EuYbInS4 (Pnma) / r²SCAN+rVV10 / europium 5d occupation number per atom: 1.4 / europium 4f occupation number per atom: 6.6 / Eu 4f-band center vs. E_F (occupied states): -0.54 eV / ytterbium 5d occupation number per atom: 1.7 / ytterbium 4f occupation number per atom: 13.3 / Yb 4f-band center vs. E_F (occupied states): -1.20 eV
La2Pt4Ga3As (P-4m2) / r2SCAN / average net Bader charge per La atom: 1.68 e / average net Bader charge per Pt atom: -1.16 e / average net Bader charge per Ga atom: 0.47 e / average net Bader charge per As atom: -0.14 e